Computed values

At the GGA-PBEsol level, the v_C[0] defect (site 1 of 2) in trigonal Zr2CN (P-3m1) (36-atom cell, from the pure elements) (remark: doubtful: it includes the strain energy of another functional's geometry) shows an E_f of 1.3 eV.
At the GGA-PBE level, the v_Ba[0] defect in cubic BaPbSO6 (F-43m) (36-atom cell, from the pure elements) shows an E_f of 6.6 eV.
According to GGA-PBEsol, the v_Zn[0] defect (site 1 of 2) in monoclinic Mg2CdZn2O5 (magnesium cadmium zinc oxide) (Cm) (30-atom cell, from the pure elements) has an E_f of 5.9 eV.
According to r²SCAN+SOC, the Ta_i[0] defect in monoclinic TaNbP2 (tantalum niobium phosphide) (Cm) (36-atom cell, from the pure elements) (remark: doubtful: it includes the strain energy of another functional's geometry) has an E_f of 6.3 eV.
According to r2SCAN meta-GGA, a neutral Ni-on-Rh antisite in RhNiAl2 (P4/mmm) (32-atom cell, from the pure elements) (remark: doubtful: it includes the strain energy of another functional's geometry) has an E_f of 1.0 eV.
At the GGA-PBEsol level, the O_i[0] defect in orthorhombic CdZnO2 (cadmium zinc oxide) (Pmn2_1) (32-atom cell, from the pure elements) shows an E_f of 1.3 eV.
According to MS2, the Ge_i[0] defect in monoclinic GeSi15 (Cm) (48-atom cell, Si-rich) (remark: doubtful: it includes the strain energy of another functional's geometry) has an E_f of 1.1 eV.
According to PET-OMat-S (machine-learned potential), a neutral Hf-on-Zr antisite in HfZrO4 (P-4m2) (24-atom cell, from the pure elements) has an E_f of -0.3 eV.